Calculated properties

1. KSbF6 (Ia-3): HSE06 hybrid DFT calculated bandgap 7.79 eV